IrB (Pnma), (010) surface, 5.7 Å film / PBEsol / surface energy: 2.41 J/m2
Zn4La (Cmcm, orthorhombic), neutral missing La atom (VLa), 30-atom supercell, Zn-rich conditions / SevenNet-0 (machine-learned potential) (remark: doubtful: it relaxed to a cell whose proportions differ from the given one's by over 8%) / formation energy: 1.05 eV